When the reaction Al-O-H* + TiCl4 → Al-O-TiCl3* + HCl (next cycle's ligand exchange; following O-H* + AlMe3 → O-AlMe2* + CH4 and then O-AlMe2* + H2O → O-AlMe(OH)* + CH4 and then O-AlMe(OH)* + H2O → O-Al(OH)2* + CH4; the grafted Al is bonded to one O and one OH of the surface) on SiO₂(101) (α-cristobalite, 4.9 single silanols/nm²) (1.63 nm² supercell) is calculated with r2SCAN+rVV10 (remark: the starting surface has a lower form), the highest occupied orbital energy E_HOMO of the reacted slab (vacuum level at zero, any gaseous product desorbed) is -8.14 eV, the slab LUMO energy relative to vacuum after the reaction step (any gaseous product removed) is -4.23 eV and the shift in the cell's dipole toward the vacuum after the step and purge of any gaseous product, referenced to the pre-step surface is -0.23 e Å. When the reaction CuCl(NH3)* + NH3(g) → CuCl(NH3)2* at a top Cu atom (originally bonded to 1 O) on Cu₂O (111) surface, no adsorbates (1.24 nm² surface cell) is calculated with RPBE//r2SCAN+rVV10 (remark: not checked against measurements; a state may be metastable; another spin state is close in energy; its electronic state is in doubt), the reaction energy of the ligand's uptake is -0.48 eV. When an N atom (bonded to 3 Si at 1.66 to 1.93 Å; 3.6 Å from the defect's centre; 4.0 Å into the amorphous Si3N4 from the other interface) at a Si dangling bond (backed by three N) with Sb in place of the Si (charge -2; 6.5 Å into the amorphous Si3N4 from the interface) in a stack of SiO2 on Si3N4 is calculated with HSE06 (remark: one small model of the interface; the defect has rebonded away from its first site), the N IAO charge (ground state) is -1.16 e. When a complex of sulfur incorporated on the oxygen sublattice and tungsten incorporated on the hafnium sublattice in baddeleyite-type HfO₂ (charge -1, spin 3/2, on the O site with 3 Hf at a mean 2.08 Å, about C1 symmetry, nucleus: Hf with 7 O at 2.05 to 2.31 Å, 3.13 Å from the atom with the most spin) is calculated with HSE06, the Voronoi spin population of the atom is 0.006 electrons, the integrated s spin density inside the atomic PAW sphere is 0.001 electrons and the Nd↑ − Nd↓ in the atom's PAW sphere is 0.004 electrons.